First-principles data

With r2SCAN, we obtain for the (Cl_O + Be_Ga) complex in monoclinic Ga₂O₃ (q = +2, sites: O (3 Ga at 1.84–1.94 Å) and Ga (4 O at 1.84–1.87 Å)) (remark: such values missed their lab check, which had only other elements; the ground state's spin is unsure) an initial-state Ga 2p core-level binding energy shift relative to the pristine crystal for an atom 2.8 Å from the defect center of 0.58 eV, an initial-state Ga 2p core-level binding energy shift relative to the pristine crystal for an atom 3.0 Å from the defect center of 1.05 eV, an initial-state Ga 2p core-level binding energy shift relative to the pristine crystal for an atom 3.2 Å from the defect center of 1.17 eV, an initial-state Ga 2p core-level binding energy shift relative to the pristine crystal for an atom 3.4 Å from the defect center of 1.18 eV, an initial-state Ga 2p core-level binding energy shift relative to the pristine crystal for an atom 4.0 Å from the defect center of 1.24 eV and an initial-state Ga 2p core-level binding energy shift relative to the pristine crystal for an atom 4.3 Å from the defect center of 1.08 eV.